Relaxed structures from a DFT study of interstitial H in amorphous In-Sn-Zn oxide (In:Sn:Zn = 4:1:1)

They can include metastable forms and reference structures, such as a clean host or a free molecule. Learned potentials proposed many of the starting structures, and made any amorphous part.

A periodic cell (HIn40O90Sn10Zn10, charge -1), relaxed in r2SCAN:
151
Lattice="12.619 0 0 0 12.619 0 0 0 12.619" pbc="T T T"
O 9.634 7.633 0.1
O 0.412 9.359 0.119
Zn 2.697 0.988 0.18
In 11.601 4.874 0.237
O 12.075 2.771 0.281
O 3.678 5.947 0.341
O 7.877 10.015 0.515
O 9.546 0.613 0.574
O 3.507 9.934 0.89
In 0.012 11.265 0.878
In 2.675 4.268 1.037
O 6.839 5.11 1.013
In 4.002 7.949 1.045
O 11.851 6.825 1.062
O 9.822 4.488 1.253
O 4.045 0.592 1.506
O 7.144 2.29 1.74
O 10.644 10.89 1.684
O 1.922 2.29 1.839
O 4.418 3.384 1.825
O 12.046 0.498 1.948
Zn 9.941 7.372 1.974
Sn 12.602 2.374 2.247
In 3.689 11.349 2.339
Sn 10.08 0.065 2.471
Sn 6.179 4.035 2.558
In 7.627 10.219 2.577
O 1.314 11.05 2.596
O 2.236 7.851 2.749
O 2.052 5.26 2.814
In 0.4 6.723 2.773
O 8.091 12.316 2.835
O 12.048 4.16 2.87
O 4.913 7.828 2.924
O 5.607 10.704 2.893
Sn 3.709 1.866 3.04
O 9.388 9.002 3.062
In 9.843 4.226 3.341
O 12.284 8.654 3.331
O 9.689 1.894 3.352
O 9.629 6.281 3.483
Sn 7.47 1.537 3.609
O 3.053 0.142 3.924
O 7.734 3.727 3.904
Sn 1.473 9.368 3.869
O 5.535 2.078 3.96
O 5.157 5.009 4.027
In 3.64 6.516 3.972
In 10.899 9.99 4.128
In 0.844 12.466 4.123
O 0.136 1.794 4.214
O 7.177 9.045 4.322
Sn 5.226 9.331 4.342
O 3.295 10.148 4.264
O 10.587 12.089 4.355
In 1.212 4.399 4.527
O 2.836 2.891 4.579
O 12.517 6.108 4.714
In 8.711 7.7 4.704
O 0.199 10.63 5.067
In 10.029 1.356 5.436
O 7.912 1.155 5.547
O 9.924 3.643 5.511
In 4.397 3.815 5.627
O 4.676 7.758 5.62
O 1.607 8.269 5.588
O 2.833 5.48 5.677
O 7.672 6.333 5.818
O 10.387 8.58 5.787
In 3.587 11.845 5.806
O 5.335 10.696 5.908
O 1.553 0.068 6.173
Zn 0.768 1.913 6.165
In 7.919 4.326 6.165
In 12.312 7.597 6.197
O 0.499 3.865 6.382
O 4.408 0.982 6.679
O 6.153 3.406 6.744
O 11.505 1.29 6.805
In 11.146 4.376 7.046
In 6.324 7.407 7.026
In 3.183 8.372 7.009
O 7.717 8.966 7.209
In 0.621 10.967 7.163
In 6.419 1.331 7.346
O 2.703 10.431 7.254
Zn 6.368 10.315 7.502
In 1.737 5.199 7.629
O 3.515 3.804 7.678
O 12.131 6.087 7.724
In 9.723 9.011 7.849
O 12.243 9.158 7.775
O 9.089 4.583 8.025
Sn 3.254 1.731 8.149
O 1.314 2.144 8.154
O 4.966 8.662 8.204
O 8.216 1.718 8.314
O 6.524 5.793 8.297
O 2.106 7.222 8.367
O 10.001 10.958 8.435
O 6.657 11.96 8.52
Sn 12.077 1.436 8.724
O 12.571 12.081 8.831
O 11.426 3.348 8.866
In 5.178 4.404 9.014
O 9.722 7.321 8.993
Zn 3.304 10.852 9.043
In 8.738 12.445 9.024
O 5.006 2.148 9.089
Zn 8.242 6.136 9.138
O 2.883 0.11 9.206
Zn 0.799 8.48 9.221
In 9.375 3.08 9.477
Zn 11.232 6.237 9.583
O 1.661 4.784 9.665
O 10.349 1.105 9.825
O 1.519 10.193 9.906
Zn 11.383 10.905 9.901
O 4.398 6.106 10.162
In 4.944 8.321 10.313
O 6.914 9.291 10.333
Zn 1.331 12.367 10.351
O 0.282 1.512 10.632
O 12.616 7.287 10.62
O 4.371 10.445 10.572
In 6.31 11.304 10.707
In 2.324 6.28 10.933
In 1.093 3.341 10.96
O 5.791 3.795 11.018
O 10.516 5.067 11.046
O 10.527 9.519 11.011
O 8.328 11.99 11.013
O 7.615 6.184 11.062
In 4.744 2.013 11.203
H 3.619 0.582 11.378
O 8.763 2.85 11.468
O 3.046 8.109 11.45
O 11.467 11.868 11.727
O 6.084 0.53 11.751
In 11.046 1.287 11.834
In 2.354 10.03 11.82
O 2.885 2.905 11.941
In 7.774 8.241 11.901
In 5.566 5.645 11.982
Sn 11.564 8.18 12.09
In 8.596 4.824 12.286
O 1.06 4.982 12.347
O 5.723 7.767 12.347
In 9.582 10.958 12.348
O 1.619 12.043 12.302
In 7.728 1.367 12.55

A periodic cell (HIn40O90Sn10Zn10, charge -1), relaxed in HSE06:
151
Lattice="12.619 0 0 0 12.619 0 0 0 12.619" pbc="T T T"
O 9.64 7.651 0.117
O 0.397 9.363 0.128
Zn 2.701 0.98 0.193
O 12.088 2.778 0.28
In 11.62 4.879 0.257
O 3.674 5.946 0.34
O 9.537 0.641 0.54
O 7.9 9.996 0.538
O 3.483 9.921 0.905
In 0.005 11.265 0.884
O 6.837 5.088 1.009
In 4.015 7.951 1.041
In 2.684 4.26 1.052
O 11.863 6.831 1.075
O 9.838 4.484 1.255
O 4.036 0.582 1.528
O 10.627 10.912 1.638
O 7.144 2.295 1.745
O 4.416 3.383 1.843
O 12.007 0.52 1.887
O 1.921 2.297 1.869
Zn 9.954 7.421 1.997
Sn 12.605 2.359 2.252
In 3.707 11.34 2.342
Sn 10.067 0.066 2.442
Sn 6.18 4.027 2.558
In 7.638 10.228 2.584
O 1.309 11.063 2.607
O 2.041 5.27 2.807
In 0.41 6.76 2.78
O 2.229 7.86 2.78
O 8.085 12.328 2.815
O 12.041 4.116 2.907
O 4.889 7.82 2.923
O 5.611 10.676 2.883
Sn 3.718 1.864 3.049
O 9.405 9.038 3.105
O 9.684 1.884 3.344
In 9.84 4.24 3.338
O 12.288 8.691 3.337
O 9.612 6.292 3.479
Sn 7.481 1.543 3.603
O 3.089 0.137 3.939
O 5.549 2.068 3.935
O 7.737 3.729 3.888
Sn 1.473 9.381 3.881
O 5.154 5.005 4.015
In 3.637 6.51 3.968
In 0.908 12.456 4.144
O 0.137 1.733 4.2
In 10.909 9.999 4.181
O 7.166 9.007 4.282
Sn 5.225 9.316 4.33
O 3.297 10.148 4.255
O 10.551 12.077 4.325
In 1.217 4.427 4.527
O 2.847 2.899 4.575
O 12.54 6.141 4.705
In 8.711 7.7 4.712
O 0.204 10.652 5.082
In 10.031 1.342 5.411
O 7.926 1.151 5.528
O 9.916 3.655 5.507
In 4.393 3.835 5.622
O 4.673 7.763 5.619
O 1.601 8.304 5.601
O 2.835 5.482 5.667
O 7.679 6.335 5.831
O 10.392 8.569 5.807
In 3.608 11.832 5.812
O 5.338 10.677 5.884
O 1.581 0.061 6.185
Zn 0.743 1.913 6.151
In 7.915 4.328 6.153
In 12.33 7.598 6.22
O 0.493 3.882 6.367
O 4.414 0.956 6.703
O 6.158 3.384 6.689
O 11.481 1.31 6.803
In 11.133 4.365 7.047
In 6.311 7.394 7.024
In 3.187 8.377 7.007
O 7.701 8.949 7.191
In 0.65 10.964 7.171
In 6.414 1.341 7.347
O 2.728 10.434 7.269
Zn 6.363 10.308 7.486
In 1.727 5.189 7.64
O 3.511 3.81 7.672
O 12.114 6.073 7.716
In 9.69 8.995 7.843
O 12.28 9.165 7.776
O 9.062 4.552 8.027
Sn 3.244 1.731 8.134
O 1.308 2.138 8.123
O 4.963 8.638 8.206
O 8.209 1.673 8.31
O 6.491 5.774 8.286
O 2.097 7.21 8.322
O 9.989 10.931 8.421
O 6.662 11.944 8.512
Sn 12.071 1.441 8.718
O 12.563 12.091 8.814
O 11.393 3.335 8.852
In 5.13 4.427 9.035
O 9.699 7.308 8.967
In 8.742 12.418 9.019
O 4.983 2.167 9.073
Zn 8.22 6.111 9.136
Zn 3.301 10.883 9.069
O 2.872 0.14 9.22
Zn 0.823 8.474 9.228
In 9.348 3.039 9.454
Zn 11.222 6.259 9.589
O 1.688 4.782 9.686
O 10.351 1.103 9.841
O 1.527 10.204 9.924
Zn 11.375 10.894 9.883
O 4.4 6.133 10.18
In 4.941 8.331 10.32
O 6.9 9.274 10.361
Zn 1.314 12.367 10.355
O 0.286 1.538 10.611
O 12.609 7.304 10.627
O 4.391 10.45 10.577
In 6.322 11.304 10.691
In 1.111 3.345 10.986
O 5.704 3.808 11.014
In 2.353 6.262 10.975
O 10.539 9.512 11.022
O 8.342 11.913 10.976
O 10.542 5.119 11.093
O 7.616 6.192 11.077
In 4.741 1.99 11.178
H 3.667 0.554 11.395
O 8.69 2.921 11.424
O 3.038 8.113 11.445
O 6.154 0.566 11.692
O 11.481 11.859 11.714
In 11.094 1.261 11.845
In 2.336 10.021 11.836
In 7.766 8.242 11.924
O 2.876 2.879 11.966
In 5.575 5.644 11.993
Sn 11.563 8.177 12.097
In 8.632 4.862 12.287
In 9.585 10.947 12.333
O 1.616 12.038 12.308
O 1.075 4.979 12.36
O 5.72 7.757 12.36
In 7.737 1.435 12.554

A periodic cell (HIn40O90Sn10Zn10, charge -1), relaxed in r2SCAN:
151
Lattice="12.619 0 0 0 12.619 0 0 0 12.619" pbc="T T T"
O 0.488 9.384 0.024
O 11.95 2.706 0.203
In 11.512 4.914 0.329
O 9.762 8.374 0.27
O 9.567 0.383 0.511
H 6.223 3.114 0.54
O 3.561 5.84 0.483
Zn 2.149 1.077 0.63
O 7.728 10.147 0.564
In 0.023 11.266 0.77
O 3.442 9.959 0.922
O 9.572 4.432 1.019
O 11.819 6.912 1.018
In 3.736 7.921 1.125
In 2.591 4.21 1.293
O 3.942 0.79 1.44
O 7.077 2.028 1.431
O 10.722 10.806 1.572
O 12.232 0.448 1.977
O 1.696 2.406 2.041
Zn 10.222 8.037 2.135
Sn 12.246 2.45 2.246
O 4.413 3.545 2.289
In 3.625 11.446 2.277
Sn 10.178 12.591 2.365
O 11.915 4.425 2.523
O 1.977 7.831 2.606
In 7.553 10.378 2.628
O 1.245 11.037 2.579
Sn 5.966 4.963 2.75
O 10.186 2.009 2.911
In 0.2 6.595 2.851
O 5.523 10.825 2.898
O 4.605 7.792 3.014
O 8.232 12.391 2.957
In 9.716 4.548 3.064
O 1.978 5.267 3.055
Sn 3.814 1.888 3.233
Sn 7.404 1.661 3.315
O 9.602 6.606 3.294
O 9.357 9.415 3.375
O 12.106 8.587 3.455
O 7.583 3.809 3.616
Sn 1.385 9.363 3.776
O 2.986 0.173 3.856
O 6.99 8.85 4.023
In 0.666 12.527 4.037
O 5.603 1.505 4.218
O 0.058 2.048 4.243
In 3.285 6.68 4.24
O 3.203 10.183 4.229
Sn 5.107 9.37 4.274
O 10.887 12.219 4.265
O 5 5.297 4.461
In 10.926 10.065 4.508
In 1.172 4.264 4.673
O 2.888 2.817 4.82
O 12.41 5.968 4.829
In 8.659 7.823 4.753
In 10.402 1.666 5.061
O 10.076 3.831 5.091
O 0.259 10.562 5.109
O 8.205 1.588 5.19
O 1.735 8.116 5.438
O 7.635 6.251 5.605
O 4.557 7.892 5.661
In 7.938 4.205 5.769
O 5.362 10.758 5.826
In 3.589 11.9 5.766
In 4.267 3.988 5.894
O 2.657 5.461 5.907
O 10.401 8.51 5.948
O 1.549 0.012 6.027
Zn 0.998 1.861 6.247
In 12.38 7.55 6.229
In 6.459 1.345 6.534
O 6.169 3.413 6.61
O 0.519 3.763 6.555
O 11.597 1.284 6.667
In 6.228 7.295 6.799
In 11.134 4.396 6.911
O 7.658 8.842 6.925
O 4.426 0.893 6.986
In 3.135 8.424 7.134
In 0.725 10.969 7.167
O 2.828 10.533 7.333
O 9.079 4.334 7.525
Zn 6.191 10.107 7.489
O 12.577 9.086 7.711
In 1.702 5.15 7.827
O 12.184 6.031 7.759
O 3.616 3.801 7.901
O 7.91 1.348 8.017
In 9.503 8.832 7.952
O 1.446 1.923 8.206
O 6.393 5.9 8.218
O 4.981 8.564 8.246
O 9.958 10.783 8.277
Sn 3.42 1.803 8.517
O 2.216 7.164 8.504
Sn 12.02 1.447 8.604
Zn 8.252 5.759 8.725
O 6.611 11.473 8.714
O 11.197 3.286 8.758
O 12.616 12.094 8.759
O 9.639 7.03 8.863
In 8.581 12.193 8.883
In 9.056 2.779 9.073
Zn 3.396 11.016 9.14
In 5.482 4.358 9.18
Zn 0.914 8.48 9.312
O 10.235 0.883 9.475
Zn 11.288 6.188 9.556
Zn 11.364 10.931 9.737
O 3.123 0.26 9.777
O 4.881 2.443 9.759
O 1.63 4.636 9.838
O 7.647 4.213 9.862
O 1.589 10.27 9.899
In 4.962 8.12 10.364
Zn 1.253 12.401 10.373
O 0.114 1.504 10.547
O 4.578 5.842 10.462
O 6.958 8.971 10.511
O 0.087 7.221 10.607
O 4.372 10.256 10.612
O 10.675 9.416 10.71
In 6.346 11 10.782
O 8.339 11.852 10.99
O 10.617 5.187 11.078
In 2.304 6.132 11.097
In 0.949 3.244 11.181
O 8.999 2.386 11.312
O 3.002 7.996 11.475
In 10.831 1.239 11.617
O 11.456 11.826 11.596
In 4.596 1.755 11.734
In 8.702 4.471 11.743
O 5.921 0.229 11.774
In 2.439 10.02 11.772
Sn 11.646 8.204 12.008
O 2.752 2.627 12.119
O 7.546 6.115 12.087
O 5.84 3.452 12.302
In 7.635 8.179 12.316
In 9.638 10.701 12.275
O 1.673 12.109 12.315
In 7.746 0.99 12.358
In 5.544 5.618 12.361
O 1.046 4.897 12.513
O 5.529 7.777 12.577

A periodic cell (HIn40O90Sn10Zn10, charge -1), relaxed in HSE06:
151
Lattice="12.619 0 0 0 12.619 0 0 0 12.619" pbc="T T T"
O 0.473 9.387 0.052
O 11.977 2.707 0.21
O 9.741 8.233 0.237
In 11.54 4.904 0.336
O 9.568 0.412 0.501
H 6.2 3.102 0.518
O 3.581 5.845 0.504
Zn 2.188 1.062 0.634
O 7.78 10.11 0.577
In 0.021 11.276 0.772
O 3.428 9.943 0.941
O 9.596 4.442 1.006
O 11.838 6.896 1.039
In 3.783 7.928 1.159
In 2.608 4.208 1.31
O 7.091 2.039 1.438
O 3.931 0.746 1.494
O 10.712 10.825 1.549
O 12.226 0.443 1.97
O 1.71 2.407 2.035
Zn 10.121 7.856 2.078
Sn 12.277 2.432 2.254
O 4.404 3.508 2.297
In 3.636 11.421 2.309
Sn 10.179 12.605 2.345
O 11.929 4.391 2.527
In 7.574 10.359 2.625
O 1.242 11.028 2.596
Sn 5.965 4.897 2.738
O 2.027 7.833 2.651
In 0.241 6.614 2.85
O 10.207 2.005 2.915
O 5.539 10.796 2.894
O 8.231 12.377 2.909
In 9.731 4.461 3.05
O 4.651 7.813 3.04
O 1.993 5.275 3.052
Sn 3.8 1.862 3.247
Sn 7.381 1.624 3.312
O 9.548 6.507 3.313
O 9.376 9.319 3.301
O 12.166 8.57 3.485
O 7.578 3.776 3.627
Sn 1.405 9.367 3.804
O 2.983 0.158 3.89
In 0.666 12.502 4.046
O 7.027 8.922 4.102
O 5.593 1.478 4.203
O 0.068 1.982 4.237
In 3.322 6.697 4.242
O 3.219 10.18 4.235
O 10.85 12.183 4.235
Sn 5.129 9.385 4.303
O 5 5.288 4.432
In 10.93 10.031 4.417
In 1.208 4.31 4.687
In 8.666 7.798 4.726
O 2.897 2.834 4.811
O 12.438 5.989 4.812
In 10.378 1.626 5.057
O 10.063 3.792 5.096
O 0.235 10.565 5.105
O 8.197 1.503 5.161
O 1.742 8.14 5.466
O 7.63 6.288 5.637
O 4.571 7.903 5.68
In 7.935 4.252 5.755
O 5.333 10.764 5.849
In 3.571 11.899 5.792
In 4.272 4.002 5.881
O 2.673 5.481 5.902
O 10.385 8.517 5.912
O 1.536 12.612 6.038
Zn 0.962 1.858 6.216
In 12.382 7.562 6.218
In 6.47 1.36 6.524
O 6.179 3.41 6.539
O 0.52 3.783 6.534
O 11.577 1.284 6.66
In 6.23 7.329 6.836
In 11.132 4.384 6.896
O 4.436 0.903 6.98
O 7.634 8.865 6.986
In 3.138 8.436 7.14
In 0.703 10.962 7.162
O 2.804 10.532 7.354
O 9.077 4.347 7.504
Zn 6.18 10.13 7.515
O 12.164 6.03 7.735
O 12.55 9.09 7.706
In 1.693 5.167 7.825
O 3.613 3.811 7.877
In 9.506 8.846 7.907
O 7.914 1.352 8.008
O 1.437 1.93 8.172
O 6.385 5.873 8.184
O 4.962 8.564 8.275
O 9.929 10.778 8.323
Sn 3.405 1.819 8.474
O 2.193 7.175 8.475
Sn 12.012 1.444 8.591
O 11.173 3.268 8.716
Zn 8.254 5.765 8.7
O 6.608 11.501 8.733
O 12.612 12.1 8.754
O 9.622 7.069 8.865
In 8.573 12.208 8.899
In 9.052 2.787 9.056
In 5.482 4.38 9.194
Zn 3.35 11.037 9.171
Zn 0.902 8.483 9.312
O 10.235 0.89 9.476
Zn 11.268 6.219 9.554
O 4.875 2.465 9.703
O 3.11 0.306 9.763
O 1.649 4.657 9.843
Zn 11.34 10.966 9.762
O 7.663 4.222 9.855
O 1.575 10.273 9.934
In 4.943 8.162 10.392
Zn 1.235 12.419 10.39
O 0.111 1.548 10.521
O 4.591 5.84 10.483
O 6.917 9.007 10.535
O 0.022 7.268 10.611
O 4.355 10.286 10.636
O 10.656 9.49 10.815
In 6.324 11.036 10.778
O 8.314 11.88 11.002
O 10.655 5.157 11.078
In 2.368 6.104 11.124
In 0.977 3.251 11.18
O 9.002 2.404 11.306
O 3.002 7.99 11.464
In 10.838 1.277 11.614
In 4.596 1.774 11.649
O 11.476 11.887 11.607
In 8.739 4.496 11.728
O 5.923 0.27 11.77
In 2.42 10.005 11.798
Sn 11.628 8.22 12.039
O 2.768 2.606 12.108
O 7.547 6.109 12.076
O 5.812 3.449 12.293
In 7.645 8.177 12.283
In 9.63 10.762 12.278
O 1.673 12.099 12.321
In 7.749 1.025 12.358
In 5.562 5.62 12.377
O 1.083 4.889 12.513
O 5.54 7.771 12.585

A periodic cell (In40O90Sn10Zn10), relaxed in r2SCAN:
150
Lattice="12.619 0 0 0 12.619 0 0 0 12.619" pbc="T T T"
O 0.472 9.317 0
O 9.735 8.158 0.226
In 11.496 4.833 0.311
O 3.579 5.899 0.267
O 11.883 2.691 0.367
Zn 1.844 1.121 0.509
O 7.813 10.19 0.509
O 9.514 0.384 0.563
O 6.686 4.73 0.761
O 3.455 9.921 0.833
In 0.024 11.177 0.819
In 2.512 4.21 0.981
O 11.871 6.829 0.991
In 3.839 7.932 1.064
O 3.71 0.647 1.246
O 9.604 4.622 1.186
O 6.967 2.01 1.618
O 10.723 10.806 1.621
O 4.287 3.313 1.732
O 12.234 0.413 2.011
O 1.662 2.395 2.011
Zn 10.086 7.667 2.029
In 3.596 11.376 2.232
Sn 12.227 2.422 2.375
Sn 6.101 3.854 2.44
Sn 10.18 12.586 2.412
In 7.586 10.282 2.576
O 1.299 10.968 2.575
O 11.941 4.37 2.663
O 2.183 7.792 2.707
O 2.079 5.217 2.815
In 0.327 6.608 2.781
O 5.54 10.805 2.834
O 4.855 7.835 2.878
O 8.214 12.3 2.919
Sn 3.584 1.864 2.968
O 10.152 1.965 3.045
O 9.379 9.211 3.203
In 9.733 4.433 3.256
O 9.7 6.485 3.447
O 12.238 8.564 3.382
Sn 7.406 1.454 3.517
O 7.739 3.552 3.647
O 3.014 0.139 3.818
Sn 1.453 9.306 3.847
O 5.464 1.952 3.888
O 5.155 4.903 3.902
In 3.682 6.475 3.944
In 0.685 12.464 4.028
O 7.082 9.011 4.197
O 0.03 1.891 4.328
Sn 5.157 9.382 4.261
In 10.942 9.978 4.289
O 3.248 10.159 4.256
O 10.791 12.165 4.328
O 2.88 2.812 4.644
In 1.343 4.371 4.573
In 8.693 7.79 4.743
O 0.003 6.021 4.764
O 0.219 10.578 5.061
In 10.293 1.567 5.195
O 9.968 3.755 5.344
O 8.103 1.131 5.372
In 4.51 3.769 5.607
O 7.615 6.25 5.572
O 4.665 7.804 5.564
O 1.631 8.274 5.619
O 2.978 5.446 5.68
O 5.347 10.793 5.814
In 3.566 11.917 5.76
O 10.428 8.521 5.866
O 1.511 0.023 6.039
Zn 1.034 1.906 6.2
In 12.345 7.512 6.234
In 8.037 4.381 6.31
O 0.75 3.832 6.476
O 6.308 3.232 6.598
O 11.47 1.804 6.871
In 6.337 7.334 6.873
O 4.447 0.878 7.01
In 6.567 1.124 6.971
In 3.228 8.447 7.001
O 7.758 8.883 7.004
In 11.335 4.158 7.092
In 0.663 10.905 7.123
O 2.784 10.546 7.309
Zn 6.365 10.209 7.377
In 1.913 5.23 7.646
O 3.787 3.767 7.67
O 12.223 5.998 7.737
O 12.339 9.116 7.785
In 9.68 8.891 7.917
O 9.385 4.344 7.95
O 6.695 5.699 8.044
O 5.06 8.611 8.141
O 8.089 1.55 8.241
O 1.504 1.904 8.196
O 10.035 10.871 8.33
O 2.244 7.234 8.387
O 6.712 11.804 8.417
Sn 3.453 1.881 8.48
Sn 12.12 1.482 8.741
O 12.592 12.12 8.709
O 9.649 7.137 8.941
In 8.779 12.346 8.929
In 5.485 4.359 9.067
Zn 3.298 11.059 9.083
O 11.882 3.455 9.153
Zn 0.867 8.446 9.221
Zn 8.148 6.02 9.375
In 9.03 2.95 9.459
Zn 11.217 6.11 9.53
O 10.315 1.145 9.634
O 2.053 4.668 9.643
O 3.153 0.328 9.844
O 4.79 2.514 9.85
Zn 11.459 10.88 9.782
O 1.519 10.286 9.86
O 7.407 4.155 10.133
O 4.673 5.999 10.217
In 4.983 8.32 10.261
O 6.956 9.231 10.326
Zn 1.224 12.357 10.386
O 0.061 7.202 10.547
O 4.383 10.423 10.508
In 6.349 11.226 10.563
O 0.221 1.434 10.692
In 0.879 3.392 10.724
O 10.637 9.471 10.809
In 2.349 6.218 10.939
O 8.325 11.995 10.961
O 10.463 5.148 11.104
O 7.63 6.422 11.33
O 3.066 8.074 11.296
In 4.181 1.332 11.571
O 8.99 2.513 11.58
O 11.456 11.864 11.636
O 5.92 0.332 11.727
In 2.379 9.999 11.734
In 10.873 1.296 11.756
O 2.578 2.596 11.971
Sn 11.611 8.137 11.99
In 8.517 4.621 12.072
In 5.603 5.849 12.072
In 7.725 8.358 12.067
O 0.977 4.886 12.238
In 9.652 10.838 12.276
O 1.632 12.028 12.301
O 5.62 7.912 12.446
In 7.685 1.095 12.468
